compound  symmetry  method  remark  energy of mixing from CuNb2Sb3 and CuTa2Sb3 in the P-4m2 structure [meV/atom]
CuTaNbSb3  I212121  WC  doubtful: it includes the strain energy of another functional's geometry  -1.136